First-principles data

Calculations on Sr2CdF6 (space group Cmce) with SevenNet-0 (machine-learned potential) (remark: without LO-TO splitting) yield a highest zone-center phonon frequency of 384 cm-1.
With mBEEF, we obtain for Ba$_2$Ir$_2$Al$_7$In (space group P2/m, no. 10) (remark: doubtful: it includes the strain energy of another functional's geometry) a formation energy of -0.53 eV/atom.
With PBEsol+SOC, we obtain for Co$_3$Ga (space group Immm, no. 71) a net magnetic moment of 1.07 μB/atom.
Calculations on InSbO4 (space group Cmmm) (on the lattice of BiSbO4) with DFT-r2SCAN yield a bulk modulus of 73 GPa.
Calculations on InAl$_4$P$_4$Sb (space group R3m, no. 160) ((0001) in-plane biaxial strain of +2%) with r²SCAN-L yield a mean electron effective mass of 0.39 m_e.
With PET-OMat-S (machine-learned potential), we obtain for NbFe$_2$Al (space group P4/mmm, no. 123) a shear modulus (Hill average) of 96.23 GPa, a Young's modulus (Hill average) of 248.0 GPa, an elastic constant C11 of 333.2 GPa, an elastic constant C12 of 138.3 GPa, an elastic constant C13 of 114.5 GPa and an elastic constant C33 of 356.0 GPa.
Calculations on germanium carbide (space group P6$_3$/mmc, no. 194) (-1.2% strain applied along the [0001] axis) with GFN1-xTB (tight binding) (remark: doubtful: it relaxed to a cell whose proportions differ from the given one's by over 8%) yield an energy relative to the unstrained cell of 0.094 meV/atom and a uniaxial stress, positive in tension of -0.124 GPa.
With DFT-PBEsol, we obtain for FrRbK2Cl4 (space group P2/m) a refractive index at 193 nm of 2.093, an extinction coefficient at 193 nm of 0.343 and a long-wavelength refractive index (mean over directions) of 1.573.